formula, space group, case, theory, remark, result
orthorhombic Al2 B2 Ga1 N5, "Imm2, no. 44", -, HSE06, -, lattice constant a 2.865 angstrom; unit cell dimension b 14.24 angstrom; c-axis lattice parameter 4.199 angstrom; ρ_calc 4.176 g/cm^3; avg. NN distance rNN 1.687 angstrom; minimum atomic pair distance r_min 1.575 angstrom
orthorhombic Ni1 O3 Sr1 (001), "Pnma, no. 62", t_film = 8.0 Å, r²SCAN, -, surface energy γ 0.98 J/m²
orthorhombic Co3 Ir3 W2, "Amm2, no. 38", "nickel-for-iridium substitution (Ni_Ir) (site 1 of 2), substituted fraction x = 1/12", HSE06, -, density of states within about 0.4 eV of the Fermi energy 0.336 states/eV per atom; spin polarization P close to the Fermi level 31.70 %; total magnetization of the cell 17.53 μB; largest atomic spin magnetic moment 1.954 μB
YTaN2, Pnma, "(010) surface, 8.0 Å film", PBEsol, -, work function φ 3.47 eV
tetragonal Ba1 Ge2 La1 Ru2, "P4mm, no. 99", -, r²SCAN, -, lattice constant a 4.350 angstrom; c-axis lattice parameter 7.882 angstrom
hexagonal As1 Lu1 Pt1, "P63/mmc, no. 194", "aluminum-for-platinum substitution (Al_Pt), substituted fraction x = 1/12", MACE-MPA-0 (machine-learned potential), -, substitution energy E_sub 0.69 eV
Ga3P2As, C2/m, "Te substituting for As, 1 in 6", HSE06, -, theoretical maximum gap around the Fermi energy 0.936 eV; theoretical ε(lowest unoccupied) − ε(highest occupied) 0.000 eV
orthorhombic S8 Ti3 V1, "Immm, no. 71", -, PBEsol+DMFT, -, highest long-lived on-site d-electron moment in the paramagnetic (PM) phase 0.833 μB; maximum instantaneous local moment of a d shell 1.921 μB; effective mass enhancement 1.528
monoclinic Sc2 Se3 (010), "P21/m, no. 11", t_film = 7.6 Å, HSE03, -, conduction band minimum below the vacuum level 4.12 eV
Nb2WMoSe8, P3m1, -, r2SCAN+rVV10, -, lattice constant a 3.382 angstrom; c-axis lattice parameter 26.01 angstrom
orthorhombic Al4 As7 B3, "Imm2, no. 44", -, r²SCAN, -, lattice constant a 3.706 angstrom; unit cell dimension b 25.99 angstrom; c-axis lattice parameter 5.430 angstrom
Pt5Cu3, P1, "neutral Pt-on-Cu antisite (site 1 of 3), 24-atom cell", r2SCAN+rVV10, -, density of states within about 0.4 eV of the Fermi energy 0.879 states/eV per atom
rhombohedral As12 Ba1 Ge7, "R-3, no. 148", -, SCAN+rVV10, doubtful: it includes the strain energy of another functional's geometry, E_f -0.19 eV per atom
Rh, -, "substitutional silicon (Si_Rh), substituted fraction x = 1/27", PBEsol, -, density of states within about 0.4 eV of the Fermi energy 1.298 states/eV per atom
orthorhombic Mg1 S2 Se1 Zn2 (100), "Imm2, no. 44", t_film = 3.9 Å, PBEsol, -, theoretical energy band gap 2.77 eV
rhombohedral Hg1 S3 Zn2, "R3, no. 146", "neutral missing mercury atom (v_Hg) (site 2 of 2), supercell size: 24 atoms, reference: pure elements", mBEEF, doubtful: it includes the strain energy of another functional's geometry, defect formation energy 2.79 eV
tetragonal Cu1 In4 Pd5 (110), "P4/mmm, no. 123", t_film = 9.1 Å, HSE06, -, theoretical energy band gap 0.00 eV
rhombohedral Co1 Ni2 Pt2, "R3m, no. 160", "neutral missing cobalt atom (v_Co), 35 atoms per supercell", PBEsol+DMFT, -, highest long-lived on-site d-electron moment in the paramagnetic (PM) phase 1.514 μB; maximum instantaneous local moment of a d shell 1.865 μB
tetragonal As1 Fe2 Ni10 P1, "I4/mmm, no. 139", -, PET-OMat-S (machine-learned potential), -, bulk elastic modulus 182 GPa
orthorhombic Mn1 O8 Sc2 Te1, "Cmmm, no. 65", -, TASK, -, theoretical maximum gap around the Fermi energy 0.790 eV; theoretical ε(lowest unoccupied) − ε(highest occupied) 0.790 eV
MgCd2ZnTe4, Cm, -, LDA, -, conduction-band effective mass 0.08 m0
monoclinic Al1 As5 Ga4, "Cm, no. 8", -, LDA, -, conduction-band effective mass 0.04 m0
cubic O6 Pb1 Ra2 Te1 (110), "Fm-3m, no. 225", t_film = 6.2 Å, HSE06, -, theoretical lowest direct band-gap energy E_dir 3.917 eV
L12 Co3Pd, -, -, PBEsol, -, mean atomic volume 11.6 A^3/atom
tetragonal C1 Mg2 Ni4 (001), "I41/amd, no. 141", t_film = 16.8 Å, r²SCAN, -, density of states within about 0.2 eV of the Fermi energy 0.613 states/eV per atom
monoclinic Sb1 Te1 Ti1, "C2/m, no. 12", -, TM, "doubtful: the average over energy may be far from the value at the Fermi level itself, and can even change the other way", density of states within about 0.4 eV of the Fermi energy 0.288 states/eV per atom
rhombohedral Ga3 In1 S1 Se3, "R3m, no. 160", "neutral missing gallium atom (v_Ga) (next to 1 In and 3 Se), supercell size: 32 atoms, reference: pure elements", PET-OMat-S+D3(BJ) (machine-learned potential), -, defect formation energy 2.00 eV
ZrGeO4, I41/amd, "(110) surface, 9.5 Å film", r2SCAN+rVV10, -, conduction band minimum below the vacuum level 3.83 eV
TaO2, P21/c, "(010) surface, 9.6 Å film", r2SCAN+D3(BJ)-ATM, -, ionization potential (IP) 4.66 eV
In2CrTeO8, Cmmm, "F substituting for O (next to 1 Cr), 1 in 16", r2SCAN+rVV10, -, total magnetization of the cell 5 μB; largest atomic spin magnetic moment 2.469 μB
Hf5Si3, P63/mcm, "V substituting for Si, 1 in 12", r²SCAN, -, substitution energy E_sub 2.95 eV
hexagonal Ca1 La1 Pt4 Sn2, "P-6m2, no. 187", "neutral missing lanthanum atom (v_La), supercell size: 32 atoms, reference: pure elements", MACE-MPA-0 (machine-learned potential), -, defect formation energy 4.35 eV